compound; symmetry; functional; result
Br4Cs2I2Zr; No. 139; r²SCAN+rVV10; "principal component of the electric field gradient at the bromine site 10.8 ×10²¹ V/m²; η of the EFG at Br 0.06; unsigned quadrupole coupling constant (QCC) of Br 80.4 MHz; Br NQR frequency ν_NQR (highest line) 40.2 MHz"
Co2RhSe12Ta4; No. 12; r²SCAN+rVV10; "⟨q_Bader⟩(Co) 0.23 e; ⟨q_Bader⟩(Rh) 0.09 e; ⟨q_Bader⟩(Ta) 1.74 e; ⟨q_Bader⟩(Se) -0.63 e"